CH2C(C)O adsorbed on the Rh(211) surface was studied in RPBE//rev-vdW-DF2 (remark: the same calculation in rev-vdW-DF2 missed its lab check), where its formation energy (against CH4(g), H2O(g) and H2(g)) equals 4.20 eV.
Within PBE0-D3(BJ)/SMD//B3LYP-D4, the Ge(OH)3-OSiH3 + H3O⁺ acid hydrolysis reaction (aqueous, Ge-O cleavage, SiGe oxide cluster model) (3 additional explicit waters, etchant concentration 1 mol/L, associative mechanism, alternative to the lowest-energy path located) (remark: this method missed its lab check; probably too high, as the hydronium must stay beside the bond) is found to have a Gibbs energy barrier at 25 °C (largest rise from the reactants or any minimum reached first) of 65.8 kJ/mol.
Within LDA, Mg-Ti co-doped wurtzite AlN with 16.7% Mg and 16.7% Ti on the cation sites (σ = 0, single SQS configuration, Al32Mg8Ti8N48) (remark: the same calculation in r2SCAN+rVV10 missed its lab check) is found to have an electromechanical coupling kt² of 14.4 %.
Within PBEsol, As substituting for Si at the Σ9 (221)[1-10] symmetric tilt grain boundary in fluorite CoSi2 (solute concentration at the boundary of 1 atom/1.27 nm²) (remark: not checked against measurements) is found to have a segregation energy from a substitutional site in bulk CoSi2 (negative if bound) (most stable site) of -0.27 eV.
An O atom (bonded to 1 In, 1 Ga and 1 Zn; 3.24 Å from the defect) at interstitial H (charge -1; as a hydroxyl; nearest metals Zn at 2.4 Å, In at 2.7 Å, In at 2.8 Å, Zn at 2.9 Å and In at 2.9 Å) in a-InGaZnO4 at a low density of 4.75 g/cm³ was studied in HSE06 on r²SCAN geometries (remark: such values missed their lab check; a learned potential made the glass; metals trap two of the electrons, and in HSE06 such forms are almost never as stable as charge +1; includes a lasting rearrangement of the glass), where its quadrupole coupling C_Q of ¹⁷O equals 4.06 MHz.
Within CCSD(T)//ωB97X-D3(BJ), electron-impact ion-pair formation from gas-phase Ru(OH) giving Ru⁺ + OH⁻ (remark: not checked against measurements; an atom's spin-orbit lowering may be too small) is found to have a thermochemical threshold energy at 0 K of 8.69 eV.
interstitial Ca in amorphous SiBCN containing 8% H (in charge state 0, mean value across supercells) was studied in r2SCAN (remark: the glass is a bond-switching model), where its Bader charge of Ca (at the transition state of migration) equals 1.60 e, its net spin moment (at the transition state of migration) equals 0 μB, its distance from Ca to its nearest atom (at the transition state of migration) equals 2.26 Å and its strain energy of the glass (at the transition state of migration) equals 3.67 eV.
the gas-phase dissociation SnMeF3 → SnF3 + CH3 was studied in ωB97M-V//ωB97X-D3(BJ) (remark: not checked against measurements), where its bond dissociation energy at 0 K equals 3.05 eV.
MoCl5 adsorbed on a full inhibitor layer of butanal (bound by butanal → C4H7O* + ½ H2; 5.9 per nm²), less one molecule per cell, on clean (110) facet of Mo (surface cell area 1.54 nm²) was studied in r²SCAN+rVV10 (remark: not checked against measurements; the adsorbed precursor is ionized, so this holds only at about one per cell), where its molecular adsorption energy (negative if bound) equals -1.83 eV.
Within PBEsol, Bi at the Σ7 (321)[-111] symmetric tilt grain boundary in fcc Al (one solute atom per 1.19 nm²) (remark: only its sign in r2SCAN was checked against measurements) is found to have a Rice-Wang change in the work of separation per solute atom (negative if embrittling) (solute left where the cleavage finds it) of -0.54 eV.
the surface step NH2* + O* → NH* + OH* on δ-Ni2Si(100) terminated by Ni, with Miller indices referred to axes b < a < c was studied in harmonic transition-state theory on optB88-vdW//rev-vdW-DF2 (remark: the same calculation in rev-vdW-DF2 missed its lab check on barriers), where its log10 of the backward rate constant in s⁻¹ (300 °C, per site at unit coverages) equals 10.8.
SiMe3(NHSiMe3) adsorbed on Si(100)-(2×1), with one Cl on each dimer atom (coverage 0.85 per nm², intact) was studied in HSE06-D3//r²SCAN+rVV10 (remark: not checked against measurements), where its adsorption energy (negative if bound) equals -0.56 eV.